Calculated properties

Within GW (G₀W₀@r2SCAN), a B$_{Ga}$ center (next to 3 P and 1 Sb) in Al$_2$Ga$_2$P$_3$Sb [Pm] (1 out of 8) is found to have a calculated largest energy gap near the Fermi level of 0.936 eV and a calculated highest occupied to lowest unoccupied eigenvalue gap of 0.936 eV.

The (001) surface of CaCO3 [P-1] (18.7 Å film) was studied in HSE, where its calculated E$_g$ equals 6.22 eV.

TiAlIr2Co8 [P-4m2] was studied in GGA-PBEsol, where its V/N equals 11.7 Å³/atom.

A Ni$_{Ti}$ center in CsCl-type RuTi (1 out of 16) was studied in PBEsol+DMFT, where its largest paramagnetic-state d-shell local moment at long times equals 0.523 μ_B and its largest instantaneous d-electron local moment equals 1.558 μ_B.

Zn substituting for Ga (4-fold site) in Ca2Ir4Ga3Al [P-4m2] (1 in 12) was studied in HSE, where its substitution energy E$_{sub}$ equals 0.85 eV.

RuGeSi(001) [P4/nmm] (16.1 Å thick film) was studied in HSE, where its calculated E$_g$ equals 0.00 eV.

A Pt$_{Pd}$ center (12-fold site) in Pd$_3$SrSi [C2/m] (1 out of 18) was studied in OFR2, where its density of states within about 0.4 eV of the Fermi energy equals 0.397 states/eV per atom.

A Cu$_{Pt}$ center (next to 3 Al and 5 Ru) in Al$_4$NiPt$_4$Ru$_3$ [Cm] (1 out of 12) was studied in HSE (remark: doubtful: it includes the strain energy of another functional's geometry), where its substitution energy E$_{sub}$ equals 1.27 eV.

PtKRbTe$_2$ [Imm2] was studied in GGA-PBEsol, where its lowest optical phonon frequency at Γ (imaginary shown as negative) equals 44.27 1/cm.

Ga$_3$Co$_4$Hf$_2$(110) [C2/m] (11.1 Å thick film) was studied in r²SCAN (remark: doubtful), where its maximum atom-resolved spin moment equals 1.430 μ_B.

Within r²SCAN, a neutral V$_{Al}$ center (next to 4 P) in Al$_4$NP$_3$ [Amm2] (cell size N$_{atoms}$ = 32) is found to have a calculated highest occupied to lowest unoccupied eigenvalue gap of 0.000 eV.

Within r²SCAN, a Fe$_{Co}$ center in PtCoSr$_3$O$_6$ [R$\bar{3}$c] (1 out of 4) (remark: doubtful: the run may have ended in a false, metastable or unconverged electronic or spin state) is found to have a doped-site bond distance d$_{avg}$, averaged over the 6 nearest neighbours of 2.122 Å.

Within r²SCAN, a Co$_{Cu}$ center in Al$_2$Cu$_2$SSe$_3$ [C2] (8.33% Co-doped) is found to have a net spin magnetisation per cell of 2 μ_B and a maximum atom-resolved spin moment of 1.798 μ_B.

AuNb$_2$Ta$_3$(101) [P4/mmm] (12.6 Å thick film) was studied in r2SCAN-L (remark: doubtful: it includes the strain energy of another functional's geometry), where its E$_{surf}$ equals 2.32 J m⁻².

A neutral V$_{Zr}$ center in Zr$_2$S [P6$_3$/mmc] (cell size N$_{atoms}$ = 24) was studied in GGA-PBEsol, where its density of states within about 0.4 eV of the Fermi energy equals 0.750 states/eV per atom.

Within r²SCAN, MoW2Ni3P3 [Amm2] is found to have a V/N of 12.1 Å³/atom.

The (110) surface of RuPt2Ni2Al5 [P4mm] (8.5 Å film) was studied in r²SCAN, where its nearest-neighbor distance averaged over all atoms equals 2.494 Å, its z$_{max}$ − z$_{min}$ of the slab's atomic positions equals 6.475 Å and its shortest interatomic distance d$_{min}$ equals 2.361 Å.

IrPt2S6 [C2/m] was studied in LDA, where its density of states within about 0.4 eV of the Fermi energy equals 0.442 states/eV per atom.

Within HSE, an In$_{Ga}$ center in AlGa$_2$ [P4/mmm] (1 out of 36) is found to have a density of states within about 0.4 eV of the Fermi energy of 0.350 states/eV per atom.

Within MS-PBEl, IrRu(110) [I4$_1$/amd] (9.4 Å thick film) is found to have a work function of 4.69 eV.

Within GGA-PBEsol, PtTl$_2$Cl$_5$Br(100) [I4mm] (13.8 Å thick film) is found to have an ionization potential of 6.75 eV.

Within HSE, S substituting for O in La3ScO [R-3m] (1 in 7) is found to have a density of states within about 0.4 eV of the Fermi energy of 0.811 states/eV per atom.

Hf$_4$GeSi [P4/mcc] was studied in HSE (remark: doubtful), where its density of states within about 0.4 eV of the Fermi energy equals 0.265 states/eV per atom.

Within TM, a Ru$_{In}$ center in In$_2$Pt [Fm$\bar{3}$m] (1 out of 16) (remark: doubtful: it includes the strain energy of another functional's geometry) is found to have a substitution energy E$_{sub}$ of 2.08 eV.